NaLu2CuSe4 in P2/m was studied in r2SCAN+rVV10, where its magnetic moment per atom equals 0.0 μB per atom.

NiVTcO7 (nickel vanadium technetium oxide) in R-3, No. 148 was studied in r2SCAN+U+rVV10, where its magnetic moment per atom equals 0.0 μB per atom.

Within r2SCAN meta-GGA, cobalt monogermanide (CoGe) in P-62m, No. 189 is found to have a magnetic moment per atom of 0.0 μB per atom.

Within r2SCAN meta-GGA, ordered Sr0.8Ca0.2O in P63/mmc, No. 194 is found to have a magnetic moment per atom of 0.0 μB per atom.

NiPt5GaAl in P4/mmm was studied in r2SCAN meta-GGA, where its magnetic moment per atom equals 0.0 μB per atom.

KMo2P3O12 in P212121, No. 19 was studied in r2SCAN+U, where its magnetic moment per atom equals 0.2 μB per atom.

Within r2SCAN+rVV10, RbKNa2Bi2Si2O13C2 in P-1, No. 2 is found to have a magnetic moment per atom of 0.0 μB per atom.

Within r2SCAN meta-GGA, dimanganese boride (Mn2B) in P-3m1, No. 164 is found to have a magnetic moment per atom of 0.0 μB per atom.

Within r2SCAN+rVV10, Y3La4BaSb3Te5 in P4/mmm, No. 123 is found to have a magnetic moment per atom of 0.0 μB per atom.

Within r2SCAN meta-GGA, Ta2MnCo5B2 (tantalum manganese cobalt boride) in P4/mbm, No. 127 is found to have a magnetic moment per atom of 0.8 μB per atom.

K2Ti2S5 in C2/c was studied in r2SCANh, where its magnetic moment per atom equals 0.0 μB per atom.

TiGeSi in Cmcm, No. 63 was studied in DFT (PBEsol), where its magnetic moment per atom equals 0.0 μB per atom.

Zn3Mg3Te4Se2 in P-4m2, No. 115 was studied in HSE06 hybrid DFT, where its magnetic moment per atom equals 0.0 μB per atom.

Ba4HfN4 in P-1 was studied in r2SCAN meta-GGA, where its magnetic moment per atom equals 0.0 μB per atom.

zirconium tungstate (ZrW2O8) in P213, No. 198 was studied in r2SCAN+rVV10, where its magnetic moment per atom equals 0.0 μB per atom.

Within r2SCAN meta-GGA, CuNbO4 (copper niobium oxide) in P2/c, No. 13 is found to have a magnetic moment per atom of 0.0 μB per atom.

Within r2SCAN+rVV10, AgZnGaS3 (silver zinc gallium sulfide) in Cm, No. 8 is found to have a magnetic moment per atom of 0.0 μB per atom.

Ba3LaRu2O9 (barium lanthanum ruthenium oxide) in P63/mmc, No. 194 was studied in r2SCAN meta-GGA, where its magnetic moment per atom equals 0.0 μB per atom.

Within r2SCAN meta-GGA, GaNdGe2O7 in P21/c, No. 14 (remark: 4f moments left out) is found to have a magnetic moment per atom of 0.0 μB per atom.

Within r2SCAN meta-GGA, Cu2InAlSeS3 in P1 is found to have a magnetic moment per atom of 0.0 μB per atom.

Within r2SCAN meta-GGA, lanthanum orthoniobate (LaNbO4) in I41/amd, No. 141 is found to have a magnetic moment per atom of 0.0 μB per atom.

ThTiN2 (thorium titanium nitride) in Cmcm, No. 63 was studied in r2SCAN meta-GGA, where its magnetic moment per atom equals 0.0 μB per atom.

potassium dithorium phosphate (KTh2(PO4)3) in P213, No. 198 was studied in r2SCAN meta-GGA, where its magnetic moment per atom equals 0.0 μB per atom.

KBa7Fe4S16 in Pm was studied in r2SCAN+rVV10, where its magnetic moment per atom equals 0.0 μB per atom.

Within r2SCAN+D4, lanthanum dioxide carbonate (La2O2(CO3)) in C2/c, No. 15 is found to have a magnetic moment per atom of 0.0 μB per atom.

BaSnAs2 (barium tin arsenide) in I4/mcm, No. 140 was studied in r2SCAN+rVV10, where its magnetic moment per atom equals 0.0 μB per atom.

Within r2SCAN meta-GGA, CsY3Ru8Ge4Si2As2 in P4mm is found to have a magnetic moment per atom of 0.0 μB per atom.

Within r2SCAN+rVV10, Ni7PtGa16S32 (nickel platinum gallium sulfide) in Cm, No. 8 (remark: the magnetic order is undecided) is found to have a magnetic moment per atom of 0.2 μB per atom.

SbTeS in P-1, No. 2 was studied in r2SCAN+rVV10, where its magnetic moment per atom equals 0.0 μB per atom.

Within r2SCAN meta-GGA, NiPt2Sn6 in P-3m1 is found to have a magnetic moment per atom of 0.0 μB per atom.

Zr2KBO2 in P-3m1, No. 164 was studied in r2SCAN meta-GGA, where its magnetic moment per atom equals 0.0 μB per atom.

Ba2CBi in Cc, No. 9 was studied in r2SCAN+rVV10, where its magnetic moment per atom equals 0.0 μB per atom.